Computed values

* TlPbMn2Cl8 (space group P-3, trigonal): r²SCAN+U+rVV10 dNN(Mn–Cl) 2.28 Å, dNN(Pb–Cl) 2.73 Å, dNN(Tl–Cl) 3.65 Å
* C12H7Cl2NO6 (space group Pc): r²SCAN+rVV10 dNN(H–O) 0.99 Å, dNN(H–N) 1.05 Å, dNN(C–H) 1.08 Å, dNN(C–O) 1.22 Å, C–C nearest-neighbor distance 1.35 Å, dNN(C–Cl) 1.72 Å
* Sc2MnZnC (space group P4/mmm, tetragonal): r2SCAN dNN(Mn–C) 1.95 Å, dNN(Sc–C) 2.26 Å, dNN(Sc–Zn) 2.98 Å
* Al2B12H12 (space group Fm-3): r2SCAN dNN(B–H) 1.20 Å, dNN(Al–H) 2.85 Å
* ScHfNb (space group P4/nmm, tetragonal): r2SCAN Nb–Nb nearest-neighbor distance 2.81 Å, dNN(Hf–Nb) 2.96 Å, dNN(Sc–Hf) 3.20 Å
* LiTl2ZnCl5 (space group Cmc21, orthorhombic): r²SCAN+rVV10 dNN(Zn–Cl) 2.23 Å, dNN(Li–Cl) 2.38 Å, dNN(Tl–Cl) 3.02 Å
* MnP2O7 (space group P21/c): r²SCAN+U dNN(P–O) 1.51 Å, dNN(Mn–O) 1.87 Å
* Ba9In3N2 (space group P-3m1, trigonal): r2SCAN dNN(Ba–N) 2.58 Å, dNN(Ba–In) 3.96 Å
* ZrAsP (space group P4/nmm, tetragonal): r2SCAN P–P nearest-neighbor distance 2.58 Å, dNN(Zr–P) 2.76 Å, dNN(Zr–As) 2.77 Å
* PdCrTeO6 (space group P42nm, tetragonal): r2SCAN dNN(Te–O) 1.94 Å, dNN(Cr–O) 1.97 Å, dNN(Pd–O) 2.05 Å
* Ca3Ag2Au (space group P4/mmm): r2SCAN dNN(Ca–Au) 3.12 Å, dNN(Ca–Ag) 3.18 Å
* LaScAgIn (space group F-43m, cubic): r2SCAN dNN(La–Ag) 3.22 Å, dNN(La–In) 3.22 Å, dNN(Sc–Ag) 3.22 Å
* Ba2SrMoO6 (space group Fm-3m, cubic): r2SCAN dNN(Mo–O) 1.92 Å, dNN(Sr–O) 2.38 Å, dNN(Ba–O) 3.05 Å
* Co2Ni3Pt2 (space group C2/m, monoclinic): r2SCAN Co–Co nearest-neighbor distance 2.50 Å, dNN(Ni–Pt) 2.53 Å, Ni–Ni nearest-neighbor distance 2.56 Å
* BaRuIn3 (space group Pm-3m, cubic): r2SCAN dNN(Ru–In) 2.59 Å, dNN(Ba–In) 3.67 Å
* LaMg9Ni3 (space group C2/m): r2SCAN dNN(Mg–Ni) 2.70 Å, dNN(La–Mg) 3.32 Å
* K2Cd2(SO4)3 (space group P212121, orthorhombic): r2SCAN dNN(S–O) 1.47 Å, dNN(Cd–O) 2.24 Å, dNN(K–O) 2.67 Å
* Y3Mg3Rh2Al (space group P-62m, hexagonal): r2SCAN dNN(Mg–Al) 2.78 Å, dNN(Mg–Rh) 2.79 Å, dNN(Y–Rh) 3.02 Å
* Ba4Ir2Ga3 (space group C2/m, monoclinic): r2SCAN dNN(Ir–Ga) 2.55 Å, dNN(Ba–Ir) 3.08 Å, dNN(Ba–Ga) 3.26 Å
* SrPdPuO6 (space group P-31c, trigonal): r2SCAN dNN(Pd–O) 2.01 Å, dNN(Pu–O) 2.06 Å, dNN(Sr–O) 2.51 Å
* La6Ru2Zn (space group C2/m, monoclinic): r2SCAN dNN(La–Ru) 2.76 Å, dNN(La–Zn) 3.14 Å
* KSi2O4(OH) (potassium hydrogen disilicate) (space group C2/m, monoclinic): r2SCAN dNN(H–O) 1.09 Å, dNN(Si–O) 1.58 Å, dNN(K–O) 2.66 Å
* Y4RhInGe4 (space group C2/m, monoclinic): r2SCAN dNN(Rh–Ge) 2.47 Å, Ge–Ge nearest-neighbor distance 2.60 Å, dNN(In–Ge) 2.85 Å, dNN(Y–Ge) 2.92 Å
* Hf3Au2 (space group I4/mmm, tetragonal): r2SCAN dNN(Hf–Au) 2.83 Å, Hf–Hf nearest-neighbor distance 3.12 Å
* LaVF6 (space group Fm-3m, cubic): r²SCAN+U dNN(V–F) 1.94 Å, dNN(La–F) 2.33 Å
* Rb3Sc3HfSe8 (space group R-3m): r²SCAN+rVV10 dNN(Hf–Se) 2.69 Å, dNN(Sc–Se) 2.71 Å, dNN(Rb–Se) 3.37 Å
* Hg2TcF5 (space group C2/m, monoclinic): r²SCAN+rVV10 dNN(Tc–F) 1.91 Å, dNN(Hg–F) 2.54 Å
* Li2CuCl3 (space group Imm2): r2SCAN dNN(Cu–Cl) 2.33 Å, dNN(Li–Cl) 2.35 Å
* Sc3Co2IrSn3 (space group P-62m, hexagonal): r2SCAN dNN(Co–Sn) 2.66 Å, dNN(Ir–Sn) 2.72 Å, dNN(Sc–Ir) 2.85 Å
* SrSc4Si5O17 (space group P21/m): r2SCAN dNN(Si–O) 1.61 Å, dNN(Sc–O) 2.06 Å, dNN(Sr–O) 2.53 Å
* HfCo4Ge6 (space group I-42m, tetragonal): r2SCAN dNN(Co–Ge) 2.29 Å, dNN(Hf–Co) 2.79 Å
* MgTe3O8 (space group C2/c): r2SCAN dNN(Te–O) 1.90 Å, dNN(Mg–O) 2.19 Å